{"compound": "tetragonal tantalum phosphide (TaP)", "space_group": "No. 109", "method": "PBEsol + non-self-consistent spin-orbit coupling on rescaled r²SCAN geometries", "remark": "not checked against measurements", "bulk Sharvin conductance per unit area in the [100] direction at 300 K [×10¹⁵ S/m²]": 0.0357}
{"compound": "antifluorite diiridium phosphide", "system": "cell and coordinates from the r²SCAN meta-GGA", "method": "r²SCAN with spin–orbit coupling", "remark": "the lattice has imaginary phonons at 295 K in one or more functionals", "G/A (ballistic) across (001) [×10¹⁵ S/m²]": 0.798, "G/A (ballistic) across (110) [×10¹⁵ S/m²]": 0.795, "G/A (ballistic) across (111) [×10¹⁵ S/m²]": 0.813}
{"compound": "Ni(CH₃C(O)CC(CH₃)O)* on Al/Ni-terminated NiAl(110)", "method": "optB88-vdW//rev-vdW-DF2", "remark": "the same calculation in rev-vdW-DF2 missed its lab check", "formation energy relative to Ni(s), CH₄(g), H₂O(g) and H₂(g) [eV]": 4.76}
{"compound": "C", "space_group": "Fd-3m", "system": "Cl on C's site, charge +1, no free-carrier scattering, 1e20 defects/cm³", "method": "PBEsol (partly with r²SCAN force constants) + T-matrix and Boltzmann transport", "remark": "the same calculation in r2SCAN missed its lab check on dopants that give free carriers; from a small supercell, whose images affect the defect strongly; the force constants are rough", "κph at 300 K for a 20 nm phonon-boundary scattering length [W/m-K]": 57.5, "κph at 300 K for a 100 nm phonon-boundary scattering length [W/m-K]": 132, "κph at 300 K for a 1000 nm phonon-boundary scattering length [W/m-K]": 226}
{"compound": "reduced-density amorphous InGaZnO₄ (ρ = 4.75 g cm⁻³)", "system": "mean spectrum of 8 random O atoms, defect-free, melt-quenched sample 2, broadened by 1 eV, energy scale aligned to the experimental peak of ZnO", "method": "r²SCAN with a full core hole", "remark": "not checked against measurements; a learned potential made the glass", "O K-edge peak absorption cross section (single peak) [Mb]": 0.94}
{"compound": "gaseous ZnMe2(NCMe)", "system": "name: (acetonitrile)dimethylzinc", "method": "r²SCAN-D4//ωB97X-D3(BJ)", "remark": "not checked against measurements; the ion is at best metastable", "anion vertical detachment energy [eV]": 1.47}
{"compound": "ferroelectric orthorhombic (Pca2_1) Hf₀.₅Zr₀.₅O₂(111) sandwiched between short-circuited Pt(111) electrodes", "system": "6 cation layers, ordered alloy, fcc Pt strained to match the film, abrupt interfaces, single domain, polarization referenced to cubic fluorite, layers numbered along the polarization direction", "method": "r²SCAN+rVV10", "remark": "not checked against measurements; an electrode reconstructed", "out-of-plane polar cation–anion displacement in cation layer 1 [Å]": 0.13, "out-of-plane polar cation–anion displacement in cation layer 2 [Å]": 0.17, "out-of-plane polar cation–anion displacement in cation layer 3 [Å]": 0.17, "out-of-plane polar cation–anion displacement in cation layer 4 [Å]": 0.17, "out-of-plane polar cation–anion displacement in cation layer 5 [Å]": 0.17, "out-of-plane polar cation–anion displacement in cation layer 6 [Å]": 0.23}
{"compound": "alpha-quartz silicon dioxide", "system": "complex of a substitutional C impurity at the O site and a substitutional Mg impurity at the Si site, charge 0, spin 1, about C1 symmetry, nucleus: O with 2 Si at 1.62 Å, 2.97 Å from the atom with the most spin", "method": "HSE06 hybrid DFT", "remark": "the ground state is unsure", "¹⁷O A-tensor eigenvalue of smallest magnitude [MHz]": -7.19, "oxygen-17 hyperfine interaction tensor eigenvalue with the middle absolute value [MHz]": -7.55, "largest-magnitude principal value of the ¹⁷O hyperfine tensor [MHz]": -10.4, "A_iso^core(¹⁷O) [MHz]": 0.59}
{"compound": "an adlayer of Cp on N-terminated ε-TaN(10-11)", "system": "1.96 nm² cell", "method": "RPBE//rev-vdW-DF2", "remark": "not checked against measurements; a forced packing, past saturation", "E_f per adsorbate at 4.1 nm⁻² (average, referenced to CH₄(g) and H₂(g)) [eV]": 6.53}
{"compound": "4H-SiC", "space_group": "P63mc", "system": "interstitial N, 4H polytype, neutral, 1 unpaired electron, averaged over directions", "method": "HSE06 (partly with r²SCAN force constants) + T-matrix and Boltzmann transport", "remark": "the same calculation in r2SCAN missed its lab check; leaves out scattering by the defect's spin or reorientation; from a small supercell, whose images affect the defect strongly", "number density of defects degrading the 300 K lattice thermal conductivity by 10% [cm^-3]": 5.9e+18, "number density of defects degrading the 300 K lattice thermal conductivity by 50% [cm^-3]": 1.1e+20}
{"compound": "polar orthorhombic (Pca21) HfO2 with Y on 3.12% of the cation sites, Sc on 3.12% of the cation sites and compensating vacancies on 1.56% of the O sites", "system": "stress-free, one quasi-random Hf30YScO63 cell, single domain, axis 1 the long one and 3 along the polarization as counted from fluorite", "method": "r²SCAN+rVV10", "remark": "not checked against measurements", "elastic constant C11 [GPa]": 393, "elastic constant C22 [GPa]": 402, "elastic constant C33 [GPa]": 400, "elastic constant C23 [GPa]": 133, "elastic constant C13 [GPa]": 120, "elastic constant C12 [GPa]": 155}
{"compound": "cyclo[CCHCH(O)CHCHCH]* → cyclo[CCCH(O)CHCHCH]* + H* on Rh(211)", "method": "harmonic transition-state theory on optB88-vdW//rev-vdW-DF2", "remark": "the same calculation in rev-vdW-DF2 missed its lab check on barriers", "lg(k_fwd/s⁻¹) at 200 °C": 10.7, "lg(k_fwd/s⁻¹) at 300 °C": 11.2, "lg(k_fwd/s⁻¹) at 400 °C": 11.5, "lg(k_rev/s⁻¹) at 300 °C, site-normalised, unit coverages": 7.2}
{"compound": "a-In₂O₃", "system": "O atom (bonded to 4 In; 3.01 Å from the defect) at interstitial H (charge +1; as a hydroxyl; nearest metals In at 2.6 Å, In at 2.6 Å, In at 2.7 Å, In at 3.1 Å and In at 3.3 Å)", "method": "r2SCAN meta-GGA", "remark": "such values missed their lab check; a learned potential made the glass", "nuclear quadrupole coupling constant C_Q of ¹⁷O [MHz]": -3.20, "EFG asymmetry parameter η": 0.15}
{"compound": "orthorhombic BaPtAs₂", "space_group": "No. 63", "system": "geometry optimized at the r²SCAN level, axis convention c < a < b", "method": "PBEsol + Boltzmann transport with a constant relaxation time", "remark": "the same calculation in r2SCAN missed its lab check on Hall coefficients for a constant mean free path; so anisotropic that a polycrystal's value can lie far from the mean", "ordinary low-field Hall coefficient RH for B ∥ a at 295 K (negative for electrons) [×10⁻¹⁰ m³/C]": -4.40, "ordinary Hall effect (OHE) coefficient in a weak b-axis magnetic field at 295 K (negative for electrons) [×10⁻¹⁰ m³/C]": 0.477, "RH (ordinary, B → 0, B ∥ c, T = 295 K, negative if electron-like) [×10⁻¹⁰ m³/C]": 6.17, "295 K ordinary Hall coeff. (low field, avg. over directions, − for electrons, + for holes) [×10⁻¹⁰ m³/C]": 0.749}
{"compound": "formation of WHI(CO)₅ from W(CO)₅ and HI by gas-phase oxidative addition", "method": "r²SCAN-D4//ωB97X-D3(BJ)", "remark": "the same calculation in ωB97M-V missed its lab check on transition metals' reaction enthalpies", "ΔHr(T = 298 K) [kJ mol⁻¹]": -112.6}
{"compound": "bare (1̄11) surface of monoclinic HfO₂", "system": "surface Hf atom (bonded to 6 O, and to 2 C of the adsorbate; 1.1 Å below the adsorbate-free surface's top heavy atom) beside intact adsorbed C2H4, areal coverage of 0.76 per square nanometer", "method": "r²SCAN on r²SCAN+rVV10 geometries", "Hf Bader charge (ground state) [e]": 2.62, "Bader atomic charge q(Hf) in the core-hole final state, hole charge counted [e]": 2.73}
{"compound": "Al2Lu", "space_group": "Fd-3m", "system": "Al on Lu's site paired with one Lu vacancy", "method": "DFT (PBEsol)", "remark": "the same calculation in r2SCAN missed its lab check on diffusion in compounds", "migration barrier Em [eV]": 1.19, "activation energy for diffusion (formation + migration), stoichiometric crystal at 300 °C [eV]": 4.77}
{"compound": "V_O near the a-ZrO₂/a-Al₂O₃ interface", "system": "0.6 Å into the amorphous ZrO2 from interface 1, total charge +1, reaction: H in the O vacancy → the vacancy + H on a nearby anion", "method": "HISS + transition-state theory with a kT/h prefactor", "remark": "one path at one site in one model; not checked against measurements", "log10 of the forward rate constant (s⁻¹) from the ZPE-corrected barrier at 125 °C": -21.1, "log10 of the forward rate constant (s⁻¹) from the ZPE-corrected barrier at 400 °C": -7.0, "log10(k_rev/s⁻¹) with zero-point energy correction at 125 °C": 7.0, "log10(k_rev/s⁻¹) with zero-point energy correction at 400 °C": 9.7}
{"compound": "amorphous In-Ga-Zn oxide (In:Ga:Zn = 3:1:1)", "system": "In atom (bonded to 5 O at 2.06 to 2.35 Å), defect-free, quenched sample 2", "method": "r2SCAN meta-GGA", "remark": "such values missed their lab check, which had only other elements; a learned potential made the glass", "¹¹⁵In NQCC (C_Q) [MHz]": -262, "EFG asymmetry parameter η": 0.81}
{"compound": "c-[CH(O)CHCHCHCHCH]* + O* → c-[CCHCH(O)CHCHCH]* + OH* on Ir(211)", "method": "r²SCAN+rVV10//rev-vdW-DF2", "remark": "the same calculation in rev-vdW-DF2 missed its lab check", "transition-state energy relative to the separately adsorbed reactants [eV]": 1.56}
{"compound": "dissociation of adsorbed CH₃CHCHC into adsorbed CH₃CCHC and H on Ru(101̄1)", "method": "r²SCAN+rVV10//rev-vdW-DF2", "remark": "not checked against measurements", "reaction energy relative to isolated adsorbed species, without coadsorbate interactions [eV]": -0.48}
{"compound": "single Mo interstitial in the interior of a freestanding, 2% biaxially tensile-strained 2H-MoS₂ monolayer", "method": "HSE06 hybrid DFT", "remark": "such sites, shapes and spins missed their lab check", "total spin moment, charge state +1 [μ_B]": 1, "total spin moment, charge state 0 [μ_B]": 0.0, "total spin moment, charge state -1 [μ_B]": 1}
{"compound": "Σ29 (423)[11-2] symmetric tilt grain boundary in bcc Nb", "method": "RPBE", "remark": "the same calculation in r2SCAN missed its lab check", "specific grain boundary energy [J/m²]": 1.052}
{"compound": "one Ar atom on free-standing graphene with a ten-atom hole (two fused rings) whose 8 rim atoms each carry one H", "method": "HSE06-D3(BJ) on r²SCAN+rVV10 geometries", "remark": "r2SCAN+rVV10 missed its lab check on the few such cases measured", "adsorption energy E_ads in the physisorbed state (negative when bound) [eV]": -0.111}